DFT results

* a-InGaZnO4 at a low density of 5.53 g/cm³, O atom (bonded to 5 Zn; 3.41 Å from the defect) at interstitial H (charge +1; as a hydroxyl; nearest metals Zn at 2.5 Å, In at 2.6 Å, Zn at 2.6 Å, Ga at 2.7 Å and Zn at 2.9 Å): LAK on r2SCAN geometries (remark: such values missed their lab check; a learned potential made the glass; the structure isn't a minimum in HSE06; includes a lasting rearrangement of the glass) ¹⁷O quadrupolar coupling constant C_Q 2.12 MHz